First-principles data

When the elementary step CH₂NCH₂* → CH₂NCH* + H* on the Ni-terminated (100) surface of δ-Ni₂Si (axes b < a < c) is calculated with harmonic transition-state theory on rev-vdW-DF2 (remark: this method missed its lab check on barriers), the log10 of the forward rate constant in s⁻¹ (200 °C) is 5.7, the log10 of the forward rate constant in s⁻¹ (300 °C) is 7.0, the log10 of the forward rate constant in s⁻¹ (400 °C) is 8.0 and the log10 of the backward rate constant in s⁻¹ (300 °C, per site at unit coverages) is 8.6.
When the binding of C₂H₄O₂ to [Si(C₂H₃O₂)(OH)₃] in water to give [Si(C₂H₃O₂)₂(OH)₂(H₂O)] (ligand, in any protonation state: acetate) is calculated with ωB97M-V/SMD//B3LYP-D4 with 12 explicit outer waters (remark: not checked against measurements, and ωB97M-V/SMD's mean absolute error on binding constants is 1.8 log units), the log10 of the equilibrium constant at 25 °C is -8.2 and the standard Gibbs energy of reaction at 25 °C is 46.9 kJ/mol.